DFT results

DFT (LDA) predicts that polar orthorhombic HfO2 (space group 29) with cation-site Lu at 6.25% and compensating O vacancies on 1.56% of the O sublattice ((111) film, equibiaxial strain +2%, one SQS realization (Hf30Lu2O63), lowest unconstrained path found for polarization switching in 32 f.u.) (remark: not checked against measurements; the path passes a structure below both polar states) has a polarisation switching barrier of 25.6 meV per formula unit.
HSE06 on r2SCAN+rVV10 geometries gives wurtzite-type AlN with zinc substituted on 16.7% and titanium on 16.7% of the cation sites (biaxially strained (-2%) (0001) film, single Al32Zn8Ti8N48 SQS, coherent polarization reversal through the layered hexagonal phase) (remark: not checked against measurements) a polarisation switching barrier of 481.7 meV per formula unit.
DFT (LDA) gives polar orthorhombic (Pca21) HfO2 with In on 6.25% of the cation sites and compensating vacancies on 1.56% of the O sites ((001) film at -2% biaxial strain, one quasi-random Hf30In2O63 cell, uniform polarization reversal with the polar and spacer layers swapping roles) (remark: not checked against measurements) a polarisation switching barrier of 62.0 meV per formula unit, a ΔE(reversed − initial), same dopant site occupancy of 14.4 meV per formula unit and a switched charge density along c divided by two (Ps) of 57.5 μC cm⁻².
DFT (LDA) gives wurtzite-type ZnO with lithium substituted on 16.7% and scandium on 16.7% of the cation sites (fully relaxed, one Zn32Li8Sc8O48 SQS, lowest unconstrained polarization switching pathway found for 48 f.u.) (remark: not checked against measurements) a polarisation switching barrier of 24.7 meV per formula unit.
DFT (LDA) gives polar orthorhombic (Pca21) ZrO2 ((011) orientation, +1% biaxial strain, uniform P reversal, polar ↔ spacer layer exchange) (remark: not checked against measurements) a polarisation switching barrier of 45.0 meV per formula unit and a switched charge density along c divided by two (Ps) of 54.4 μC cm⁻².
r2SCAN+rVV10 predicts that wurtzite-type AlN with calcium substituted on 8.33% and titanium on 8.33% of the cation sites (biaxially strained (+3%) (0001) film, single Al40Ca4Ti4N48 SQS, coherent polarization reversal through the layered hexagonal phase) (remark: not checked against measurements) has a polarisation switching barrier of 173.3 meV per formula unit, a ΔE(reversed − initial), same dopant site occupancy of 15.1 meV per formula unit and a switched charge density along c divided by two (Ps) of 111.3 μC cm⁻².
DFT-r2SCAN predicts that wurtzite ZnS with Ca on 4.17% of the cation sites (stress-free, one quasi-random Zn46Ca2S48 cell, lowest unconstrained path found for polarization reversal in 48 formula units) (remark: not checked against measurements) has a polarisation switching barrier of 73.4 meV per formula unit.
DFT-PBEsol gives wurtzite-type AlN with calcium substituted on 25% and tin on 25% of the cation sites (cell relaxed to zero stress, single Al24Ca12Sn12N48 SQS, all units switched together via the layered hexagonal phase) (remark: not checked against measurements) a polarisation switching barrier of 175.0 meV per formula unit, a ΔE(reversed − initial), same dopant site occupancy of -1.8 meV per formula unit and a switched charge density along c divided by two (Ps) of 109.2 μC cm⁻².
DFT-PBEsol predicts that w-Zn0.67Mg0.33O with 4.17% Ce and 4.17% compensating vacancies on the cation sublattice (fully relaxed, one Zn28Mg16Ce2O48 SQS, lowest unconstrained polarization switching pathway found for 48 f.u.) (remark: not checked against measurements) has a polarisation switching barrier of 30.7 meV per formula unit.
DFT-PBEsol predicts that polar orthorhombic (Pca21) ZrO2 with Ce on 6.25% of the cation sites ((001) film at +3% biaxial strain, one quasi-random Zr30Ce2O64 cell, uniform polarization reversal with oxygen crossing the cation planes, through Pbcm) (remark: not checked against measurements) has a polarisation switching barrier of 145.7 meV per formula unit, a ΔE(reversed − initial), same dopant site occupancy of -0.2 meV per formula unit and a switched charge density along c divided by two (Ps) of 74.1 μC cm⁻².
r2SCAN+rVV10 gives wurtzite-type GaN with magnesium substituted on 25% and molybdenum on 8.33% of the cation sites (fully relaxed, one Ga32Mg12Mo4N48 SQS, lowest unconstrained polarization switching pathway found for 48 f.u.) (remark: not checked against measurements) a polarisation switching barrier of 89.1 meV per formula unit.
DFT-r2SCAN predicts that polar orthorhombic (Pca21) HfO2 with Y on 12.5% of the cation sites and W on 6.25% of the cation sites (stress-free, one quasi-random Hf26Y4W2O64 cell, uniform polarization reversal with the polar and spacer layers swapping roles) (remark: not checked against measurements; another path to the same state is lower) has a polarisation switching barrier of 43.6 meV per formula unit.